adsorbed CH$_{2}$NC(CH$_{3}$)NC on Ir(111)
functional: r2SCAN+rVV10//rev-vdW-DF2
remark: the same calculation in rev-vdW-DF2 missed its lab check
formation energy E$_{f}$ with respect to gaseous CH$_{4}$, NH$_{3}$ and H$_{2}$: 4.43 eV